Computed values

We ran ωB97X-D3(BJ) on the transition state of the gas-phase ligand metathesis of MoF6 with SiH(CH3)3 yielding MoHF5 and SiF(CH3)3 (singlet pathway) and found that its imaginary frequency magnitude is 208 cm-1, its length of the additional Mo-Si bond between the two reactants is 3.07 Å, its Mo-Si Mayer bond order (extra bond between the reactants) is 0.22 and its sum of Hirshfeld atomic charges Σq over the fragment from reactant 1 is -0.20 e.